DFT results

| crystal | functional | remark | result |
|---|---|---|---|
| Co2AlSi2(01-11) on PbO(100) | r2SCAN+rVV10 | this method failed a lab check: work of separation | work per unit area to separate the interface into two free surfaces 0.486 J/m^2 |
| hexagonal C(0001) on SnO(001) | r2SCAN+rVV10 with HSE06 band edges | this method failed a lab check: a barrier's change between two metals on one substrate | n-type barrier height 0.0916 eV; p-type barrier height 0.151 eV |
| Nb2GaC(0001) on HfO2(010) [Pbca] | r2SCAN+rVV10 | - | closest atomic contact across the interface 2.10 Å |
| SrSn(010) on Ni2Si(101) | r2SCAN+rVV10 | - | work per unit area to separate the interface into two free surfaces 1.63 J/m^2; closest atomic contact across the interface 2.65 Å; CPD -2.75 eV |